Computed values

r2SCAN+rVV10 run on Si(110) surface with all other surface sites capped by H, reaction SiH4(g) → SiH3* + H* (dissociative adsorption) at two top atoms that surface each other across a trough (bare Si and bare Si), 1.25 nm² cell finished: d_Si-Si (new bond, final state) = 2.36 Å, bond distance of the new H-Si bond in the product state = 1.49 Å
r2SCAN+rVV10 run on otherwise H-covered Si(001) with a (2×1) reconstruction, reaction Si3H8(g) → Si2H5* + SiH3* (dissociative adsorption; Si2H5 goes to the Si atom and SiH3 to the Ge atom) at neighbouring atoms of two dimers in one row (bare Si and bare Ge), 2.36 nm² cell finished: d_Si-Si (new bond, final state) = 2.36 Å, bond distance of the new Si-Ge bond in the product state = 2.37 Å
r2SCAN+rVV10 run on otherwise H-covered 4H-SiC(11-20), reaction SiH2(g) → SiH2* (addition to dangling bonds; the Si atom bridges the two sites) at two bonded surface atoms (bare Si and bare C), 1.07 nm² cell finished: d_Si-Si (new bond, final state) = 2.26 Å, bond distance of the new Si-C bond in the product state = 1.91 Å